{"formula": "PbGd12In3O24", "sg": "R-3", "case": "(0001) surface", "xc": "r2SCAN", "remark": "may be polar", "surface energy γ [J/m2]": 1.15}
{"formula": "CsW2ReTe3 (101) surface", "sg": "P2_1/m, No. 11", "xc": "r2SCAN+rVV10", "surface energy γ [J/m2]": 0.32}
{"formula": "Ba5Ge4S3", "sg": "P21/m", "case": "(010) surface", "xc": "r2SCAN", "surface energy γ [J/m2]": 0.38}
{"formula": "OsPt3Si2 (201) surface", "sg": "P-4m2, No. 115", "xc": "r2SCAN", "surface energy γ [J/m2]": 2.02}
{"formula": "SmRh2Ge2", "sg": "I4/mmm", "case": "(103) surface", "xc": "r2SCAN", "surface energy γ [J/m2]": 1.33}
{"formula": "ordered Hf1.5Ti1.5Ru4Sn (210) surface", "sg": "Pm-3m, No. 221", "xc": "r2SCAN+rVV10", "surface energy γ [J/m2]": 2.93}
{"formula": "Ni3V2O8 (12-32) surface", "sg": "R-3m, No. 166", "xc": "r2SCAN", "remark": "may be polar", "surface energy γ [J/m2]": 1.21}
{"formula": "TiVMoN3 (21-31) surface", "sg": "R3, No. 146", "xc": "PBEsol", "surface energy γ [J/m2]": 3.30}
{"formula": "ThGeSe3 (10-1) surface", "sg": "P2_1/m, No. 11", "xc": "r2SCAN+D4", "remark": "may be polar", "surface energy γ [J/m2]": 0.20}
{"formula": "Ba2AlNbO6", "sg": "P63mc", "case": "(10-10) surface", "xc": "r2SCAN", "surface energy γ [J/m2]": 0.98}
{"formula": "BaCu2P4 (133) surface", "sg": "Fddd, No. 70", "xc": "r2SCAN", "surface energy γ [J/m2]": 0.64}
{"formula": "YCu7O12 (110) surface", "sg": "Im-3, No. 204", "xc": "r2SCAN", "remark": "may be polar", "surface energy γ [J/m2]": 1.22}
{"formula": "Hf8C4N3 (20-1) surface", "sg": "C2/m, No. 12", "xc": "r2SCAN+rVV10", "surface energy γ [J/m2]": 2.18}
{"formula": "CaPb2S3", "sg": "Immm", "case": "(001) surface", "xc": "r2SCAN+rVV10", "surface energy γ [J/m2]": 0.45}
{"formula": "K6SeS2 (051) surface", "sg": "Immm, No. 71", "xc": "r2SCAN", "surface energy γ [J/m2]": 0.24}
{"formula": "Lu3AlN (110) surface", "sg": "Pm-3m, No. 221", "xc": "r2SCAN", "surface energy γ [J/m2]": 1.64}
{"formula": "Ba5Ge3", "sg": "I4/mcm", "case": "(103) surface", "xc": "r2SCAN", "surface energy γ [J/m2]": 0.53}
{"formula": "Ga4SnSb2Te (110) surface", "sg": "I-42m, No. 121", "xc": "r2SCAN+rVV10", "surface energy γ [J/m2]": 0.65}
{"formula": "Cu2SiSe3 (13-3) surface", "sg": "Cc, No. 9", "xc": "r2SCAN+rVV10", "remark": "may be polar", "surface energy γ [J/m2]": 0.52}
{"formula": "K2F (10-11) surface", "sg": "P6_3/mmc, No. 194", "xc": "r2SCAN", "surface energy γ [J/m2]": 0.04}
{"formula": "Sc3Fe5Co (11-20) surface", "sg": "P-3m1, No. 164", "xc": "r2SCAN", "surface energy γ [J/m2]": 2.21}
{"formula": "ordered Ba0.5Sr0.5Zr0.5Ti0.5N2 (110) surface", "sg": "P4mm, No. 99", "xc": "r2SCAN", "surface energy γ [J/m2]": 1.31}
{"formula": "V3Ni10Al (112) surface", "sg": "C2/m, No. 12", "xc": "r2SCAN", "surface energy γ [J/m2]": 2.36}
{"formula": "Wadsley–Roth Nb9O21(PO4)", "sg": "I-4, No. 82", "case": "(100) facet", "xc": "r2SCAN", "surface energy γ [J/m2]": 0.97}